Computed values

crystal & symmetry & case & theory & result & expt. \\
\hline
GeSi2 & Cm & Ga substituting for Ge (site 4 of 4), 1 in 12 & DFT-PBE & unit cell dimension a 14.65 angstrom; unit-cell parameter b 3.906 angstrom; c lattice constant 9.404 angstrom; doped-site bond distance d$_{avg}$, averaged over the 4 nearest neighbours 2.425 angstrom; atomic volume change ΔΩ/Ω$_{0}$ 0.132 % & - \\
trigonal ordered GeS$_{0.5}$Se$_{1.5}$ & P3m1 & Sb incorporated on the Se sublattice ($\mathrm{Sb_{Se}}$) (site 1 of 3), on 1 of 12 sublattice sites & PBE+D3(BJ) & unit cell dimension a 3.600 angstrom; c lattice constant 11.75 angstrom; doped-site bond distance d$_{avg}$, averaged over the 3 nearest neighbours 2.538 angstrom; atomic volume change ΔΩ/Ω$_{0}$ 1.944 % & - \\
monoclinic SnBiSbTe$_{4}$ & C2/m & - & rev-vdW-DF2 & unit cell dimension a 27.83 angstrom; unit-cell parameter b 4.407 angstrom; c lattice constant 7.645 angstrom; volumetric mass density 6.830 g/cm³; mean distance to the closest neighbouring atom 3.084 angstrom; β (conventional cell) 95.36 ° & - \\
cubic MnCr$_{2}$O$_{4}$ & F$\bar{4}$3m & - & DFT-PBEsol & unit cell dimension a 8.360 angstrom & - \\
tetragonal Cs$_{2}$PdBr$_{4}$ & P4/mmm & S incorporated on the Br sublattice ($\mathrm{S_{Br}}$), on 1 of 16 sublattice sites & DFT-PBEsol & unit cell dimension a 7.632 angstrom; c lattice constant 4.866 angstrom; avg. dopant–NN distance 2.187 angstrom; atomic volume change ΔΩ/Ω$_{0}$ -0.690 % & - \\
Nb4WCN4 & P3m1 & - & DFT-r2SCAN & unit cell dimension a 2.951 angstrom; c lattice constant 14.36 angstrom & - \\
fcc Zr & - & - & DFT-PBE & unit cell dimension a 4.529 angstrom; volumetric mass density 6.522 g/cm³; mean distance to the closest neighbouring atom 3.203 angstrom; smallest interatomic separation 3.203 angstrom & Zr (P63/mmc): density 6.44 g/cm³ (298 K) \\
tetragonal Sc$_{2}$AlN$_{3}$ & P4/mmm & C incorporated on the N sublattice ($\mathrm{C_{N}}$) (next to 2 Al and 4 Sc), on 1 of 24 sublattice sites & DFT-r2SCAN & unit cell dimension a 3.112 angstrom; c lattice constant 13.07 angstrom; doped-site bond distance d$_{avg}$, averaged over the 6 nearest neighbours 2.186 angstrom; atomic volume change ΔΩ/Ω$_{0}$ 0.555 % & - \\